Crystal & Space group & Case & Functional & Surface energy [J/m2] \\
\hline
Cs₃ReO₄(100) surface & I4̄2m, no. 121 & 10.1-Å-thick slab & r2SCAN & 0.34 \\